Computed values

When ScSiSe3 [R-3] is calculated with r2SCAN+rVV10 and r2SCAN, the strongest infrared line is 199 cm-1, the strongest infrared line's intensity is 1029 km/mol, the total infrared intensity is 1806 km/mol and the highest polar longitudinal frequency is 438 cm-1.
We ran r2SCAN+rVV10 and r2SCAN on rubidium hydrogen sulfide [P21/m] and found that its strongest infrared line is 122 cm-1, its strongest infrared line's intensity is 68.0 km/mol, its total infrared intensity is 196 km/mol and its highest polar longitudinal frequency is 2644 cm-1.
We ran r2SCAN+rVV10 and r2SCAN on Pb4(CO3)Cl6·H2O [P21/m] and found that its strongest infrared line is 1452 cm-1, its strongest infrared line's intensity is 2233 km/mol, its total infrared intensity is 9857 km/mol and its highest polar longitudinal frequency is 3589 cm-1.
We ran r²SCAN on BaCaGaF7 [P2/c] and found that its strongest infrared line is 295 cm-1, its strongest infrared line's intensity is 214 km/mol, its total infrared intensity is 2393 km/mol and its highest polar longitudinal frequency is 581 cm-1.
When Mn2Ti3O8 [C2/m] is calculated with r2SCAN+U and HSE06, the strongest infrared line is 226 cm-1, the strongest infrared line's intensity is 4351 km/mol, the total infrared intensity is 16571 km/mol and the highest polar longitudinal frequency is 758 cm-1.
We ran r²SCAN on La11Y5O24 [C2] and found that its strongest infrared line is 276 cm-1, its strongest infrared line's intensity is 4417 km/mol, its total infrared intensity is 36030 km/mol and its highest polar longitudinal frequency is 560 cm-1.
We ran r²SCAN on MgInAlO4 [P4122] and found that its strongest infrared line is 423 cm-1, its strongest infrared line's intensity is 1023 km/mol, its total infrared intensity is 4899 km/mol and its highest polar longitudinal frequency is 762 cm-1.
When CuBe2GaTe4 [I-42m] is calculated with r2SCAN+rVV10 and r2SCAN, the strongest infrared line is 415 cm-1, the strongest infrared line's intensity is 1174 km/mol, the total infrared intensity is 2006 km/mol and the highest polar longitudinal frequency is 482 cm-1.
When YSnF7 [P21/c] is calculated with r²SCAN, the strongest infrared line is 567 cm-1, the strongest infrared line's intensity is 405 km/mol, the total infrared intensity is 2548 km/mol and the highest polar longitudinal frequency is 652 cm-1.
We ran r2SCAN+rVV10 and HSE06 on Rb3FeS3 [P21/c] and found that its strongest infrared line is 342 cm-1, its strongest infrared line's intensity is 336 km/mol, its total infrared intensity is 1328 km/mol and its highest polar longitudinal frequency is 377 cm-1.
When Ca3IrO6 [P21/c] is calculated with r2SCAN and PBEsol+U, the strongest infrared line is 570 cm-1, the strongest infrared line's intensity is 1684 km/mol, the total infrared intensity is 10372 km/mol and the highest polar longitudinal frequency is 692 cm-1.
We ran r²SCAN on β-silver(I) molybdate and found that its strongest infrared line is 783 cm-1, its strongest infrared line's intensity is 3645 km/mol, its total infrared intensity is 4053 km/mol and its highest polar longitudinal frequency is 861 cm-1.
We ran r²SCAN on arsenopyrite-type RuSbTe and found that its strongest infrared line is 212 cm-1, its strongest infrared line's intensity is 568 km/mol, its total infrared intensity is 1661 km/mol and its highest polar longitudinal frequency is 274 cm-1.
When HfVF6 [Fm-3m] is calculated with r2SCAN+U and HSE06, the strongest infrared line is 515 cm-1, the strongest infrared line's intensity is 2162 km/mol, the total infrared intensity is 2583 km/mol and the highest polar longitudinal frequency is 637 cm-1.
When CaTeF6 [Fm-3m] is calculated with r²SCAN, the strongest infrared line is 320 cm-1, the strongest infrared line's intensity is 2767 km/mol, the total infrared intensity is 3778 km/mol and the highest polar longitudinal frequency is 528 cm-1.
When TiV(PO4)3 [R3c] is calculated with r²SCAN, the strongest infrared line is 868 cm-1, the strongest infrared line's intensity is 7137 km/mol, the total infrared intensity is 37454 km/mol and the highest polar longitudinal frequency is 1266 cm-1.
We ran r2SCAN+rVV10 and r2SCAN on Bi3InS6 [R3m] and found that its strongest infrared line is 101 cm-1, its strongest infrared line's intensity is 3039 km/mol, its total infrared intensity is 7018 km/mol and its highest polar longitudinal frequency is 279 cm-1.
We ran r²SCAN on calcium metatantalate [C2/m] and found that its strongest infrared line is 559 cm-1, its strongest infrared line's intensity is 2355 km/mol, its total infrared intensity is 8886 km/mol and its highest polar longitudinal frequency is 890 cm-1.
We ran r²SCAN on CaS3O10 [P21/c] and found that its strongest infrared line is 1337 cm-1, its strongest infrared line's intensity is 1019 km/mol, its total infrared intensity is 8109 km/mol and its highest polar longitudinal frequency is 1429 cm-1.
We ran r²SCAN on thallium(I) molybdate [C2] and found that its strongest infrared line is 774 cm-1, its strongest infrared line's intensity is 1360 km/mol, its total infrared intensity is 4825 km/mol and its highest polar longitudinal frequency is 903 cm-1.
We ran r2SCAN and HSE06 on Ba3Ir2O9 [R-3c] and found that its strongest infrared line is 688 cm-1, its strongest infrared line's intensity is 2360 km/mol, its total infrared intensity is 8232 km/mol and its highest polar longitudinal frequency is 749 cm-1.
When MgFe2PdO6 [R3] is calculated with r2SCAN+U and HSE06, the strongest infrared line is 504 cm-1, the strongest infrared line's intensity is 2188 km/mol, the total infrared intensity is 9010 km/mol and the highest polar longitudinal frequency is 690 cm-1.
We ran r²SCAN on Pb3AlF9·H2O [P-1] and found that its strongest infrared line is 3494 cm-1, its strongest infrared line's intensity is 1245 km/mol, its total infrared intensity is 7591 km/mol and its highest polar longitudinal frequency is 3510 cm-1.
When MgIn2F8 [C2/m] is calculated with r²SCAN, the strongest infrared line is 401 cm-1, the strongest infrared line's intensity is 558 km/mol, the total infrared intensity is 2692 km/mol and the highest polar longitudinal frequency is 691 cm-1.
When Sr3SF3 [R-3] is calculated with r²SCAN, the strongest infrared line is 194 cm-1, the strongest infrared line's intensity is 845 km/mol, the total infrared intensity is 2079 km/mol and the highest polar longitudinal frequency is 339 cm-1.
When C4H6AgN3 [I-42d] is calculated with r2SCAN+rVV10 and r2SCAN, the strongest infrared line is 1420 cm-1, the strongest infrared line's intensity is 268 km/mol, the total infrared intensity is 965 km/mol and the highest polar longitudinal frequency is 3128 cm-1.
We ran r²SCAN on Rb2HfF6 [P-3m1] and found that its strongest infrared line is 478 cm-1, its strongest infrared line's intensity is 816 km/mol, its total infrared intensity is 1814 km/mol and its highest polar longitudinal frequency is 546 cm-1.
We ran r²SCAN on double perovskite Sr2YSbO6 and found that its strongest infrared line is 355 cm-1, its strongest infrared line's intensity is 894 km/mol, its total infrared intensity is 7838 km/mol and its highest polar longitudinal frequency is 719 cm-1.
We ran r²SCAN on Mg6SnO8 [Fm-3m] and found that its strongest infrared line is 371 cm-1, its strongest infrared line's intensity is 4204 km/mol, its total infrared intensity is 8665 km/mol and its highest polar longitudinal frequency is 694 cm-1.
We ran r2SCAN+U and HSE06 on MnCrSbF6 [C2/c] and found that its strongest infrared line is 352 cm-1, its strongest infrared line's intensity is 600 km/mol, its total infrared intensity is 2936 km/mol and its highest polar longitudinal frequency is 551 cm-1.
When SrEr2O4 [Pnma] is calculated with r²SCAN, the strongest infrared line is 263 cm-1, the strongest infrared line's intensity is 1794 km/mol, the total infrared intensity is 5296 km/mol and the highest polar longitudinal frequency is 629 cm-1.
We ran r²SCAN on MgCdSi2P4 [I-4] and found that its strongest infrared line is 479 cm-1, its strongest infrared line's intensity is 1621 km/mol, its total infrared intensity is 3513 km/mol and its highest polar longitudinal frequency is 511 cm-1.